Simulation summary

At the DFT-r2SCAN level, Ca3F7 (C2/m, No. 12) shows a specific heat cv at 298 K of 0.870 J/g·K. According to r2SCAN+U, MgNiP2O7 (C2, No. 5) has a specific heat cv at 298 K of 0.691 J/g·K. At the DFT-r2SCAN level, Ta4Ir5Sb5 (I-4) shows a specific heat cv at 298 K of 0.145 J/g·K. At the DFT-r2SCAN level, LiNbO3-type MgSnO3 shows a specific heat cv at 298 K of 0.485 J/g·K. At the DFT-r2SCAN level, chalcopyrite ZnSiP2 (I-42d) shows a specific heat cv at 298 K of 0.535 J/g·K. At the DFT-r2SCAN level, Sm(SeO3)Cl (Pnma, No. 62) shows a specific heat cv at 298 K of 0.388 J/g·K. At the DFT-r2SCAN level, Cu2HgSiSe3S (Cm, No. 8) shows a specific heat cv at 298 K of 0.296 J/g·K. At the DFT-r2SCAN level, hexagonal Y(OH)3 shows a specific heat cv at 298 K of 0.775 J/g·K.